DFT results

At the TASK on r2SCAN+rVV10 geometries level, a short-circuited Ru(0001)/Hf₀.₅Zr₀.₅O₂(111)/Ru(0001) capacitor with a polar Pca2_1 film (6 cation planes thick, ordered alloy, hcp Ru strained to fit the film, abrupt single-domain model, polarization counted from cubic fluorite, with 1/4 O added for each outermost cation at its top interface, polarized away from the top interface) (remark: the same calculation in HSE06 missed its lab check) shows an electron injection barrier at the electrode from which the polarization points away of 2.26 eV, a conduction-band offset from the electrode Fermi level (P toward the interface) of 2.42 eV, a hole Schottky barrier height with polarization pointing away from the interface of 3.05 eV and a Φp (P pointing toward the interface) of 2.89 eV.

At the r2SCAN+rVV10 level, wurtzite Al₀.₇₅Sc₀.₂₅N(0001) sandwiched between short-circuited B-terminated TiB₂(0001) electrodes (8 cation planes thick, ordered alloy with zigzag chains of the rarer cation, AlB2-type TiB2 strained to fit the film, abrupt single-domain model) (remark: the same calculation in HSE06 missed its lab check; the electrode is strained by up to 6.8%) shows an electron injection barrier at the electrode from which the polarization points away of 1.34 eV, a conduction-band offset from the electrode Fermi level (P toward the interface) of 2.66 eV, a hole Schottky barrier height with polarization pointing away from the interface of 2.95 eV and a Φp (P pointing toward the interface) of 1.63 eV.

At the spin-polarized r2SCAN+rVV10 on geometries relaxed without spin level, a shorted MIM capacitor with a wurtzite ZnO(0001) dielectric and Pd(111) electrodes (8 cation planes thick, fcc Pd strained to fit the film, abrupt single-domain model) (remark: the same calculation in HSE06 missed its lab check; sensitive to spin; a band edge is near the Fermi level in r2SCAN+rVV10, so carriers may spill into the film) shows an electron injection barrier at the electrode from which the polarization points away of 0.25 eV, a conduction-band offset from the electrode Fermi level (P toward the interface) of 0.30 eV, a hole Schottky barrier height with polarization pointing away from the interface of 0.94 eV and a Φp (P pointing toward the interface) of 0.89 eV.

According to LDA on r2SCAN+rVV10 geometries, a tetragonal P4mm PbTiO₃(001) ferroelectric capacitor with Pt(001) electrodes under short-circuit boundary conditions (25 cation planes thick, ending in TiO2, fcc Pt strained to fit the film, abrupt single-domain model) (remark: the same calculation in HSE06 missed its lab check; a band edge may be pinned at the Fermi level) has an electron injection barrier at the electrode from which the polarization points away of 0.66 eV, a conduction-band offset from the electrode Fermi level (P toward the interface) of 0.22 eV, a hole Schottky barrier height with polarization pointing away from the interface of 0.98 eV and a Φp (P pointing toward the interface) of 1.42 eV.